Calculated properties

[r2SCAN meta-GGA] rhombohedral La1 O6 Ra2 Sb1 (space group R-3), -0.75% [11-20] uniaxial strain: uniaxial stress (tension positive) = -1.152 GPa